DFT results

With LDA, we obtain for In$_{2}$Se$_{5}$S in P1 (+1% [001] uniaxial strain) a volume of 26 A^3/atom.
Calculations on V2WTa2 in R-3m with GGA-PBEsol yield a formation energy from the elements of 0.0 eV/atom.
Calculations on the Mg-Hf-Zn compound Mg$_{2}$HfZn$_{6}$ in P6/mmm with LDA yield a volume of 16 A^3/atom.
Calculations on CuMnAs in P4/nmm with r²SCAN (remark: not the ground state; doubtful: it relaxed to a cell whose proportions differ from the given one's by over 8%; without LO-TO splitting) yield a top zone-centre optical mode of 223 1/cm.
Calculations on Ga$_{4}$P$_{3}$Sb in I-42m with r²SCAN yield a calculated minimum direct band gap of 1.239 eV.
With GGA-PBEsol, we obtain for CaB$_{2}$SiO$_{6}$ in R-3 ((11-20) in-plane biaxial strain of +2%, no out-of-plane cell relaxation) (remark: without LO-TO splitting) a top zone-centre optical mode of 1226 1/cm.
Calculations on W3MoSe2Te6 in P3m1 (+2.4% uniaxial strain along [1-100], other dimensions held) with r²SCAN+rVV10 yield a lowest Γ-point phonon frequency excluding acoustic modes (imaginary reported as negative) of 14.43 1/cm.
Calculations on the magnesium zinc oxide Mg$_{2}$ZnO$_{3}$ in I4/mmm (+2.4% strain along [110], no Poisson relaxation) with AM05 yield an elastic strain energy of 4.198 meV/atom and a uniaxial tensile stress (negative in compression) of 5.781 GPa.
With r²SCAN, we obtain for CdCN2 in R-3m (+1.5% uniaxial strain along [11-20]) an elastic strain energy of 0.748 meV/atom and a uniaxial tensile stress (negative in compression) of 1.203 GPa.
With r²SCAN+rVV10, we obtain for silicon monotelluride (SiTe) in Cmc2$_{1}$ a volume of 29 A^3/atom.
With optPBE-vdW, we obtain for the lead cadmium tin telluride Pb$_{2}$CdSnTe$_{4}$ in P4mm a lowest Γ-point phonon frequency excluding acoustic modes (imaginary reported as negative) of -34.83 1/cm.
Calculations on Bi4O7 in P-1 (-1% biaxial strain in the (001) plane) with r²SCAN yield a distance from oxygen to the furthest atom in its first coordination sphere of 2.646 Å.